We ran r2SCAN+D3(BJ)-ATM on Se substituting for C (Se_C) in GaTi2C MAX phase (1 of 8 replaced) and found that its near-Fermi-level density of states (DOS, window half-width ≈ 0.4 eV) is 0.404 states/eV per atom.
We ran HSE12s on As substituting for Si (As_Si) in Fe2Si (space group P-3m1) (1 of 12 replaced) and found that its near-Fermi-level density of states (DOS, window half-width ≈ 0.4 eV) is 0.309 states/eV per atom, its spin polarization ratio near the Fermi energy is -45.11 %, its total spin magnetic moment of the cell is 59.58 μ_B and its largest local spin magnetic moment μ_spin is 3.151 μ_B.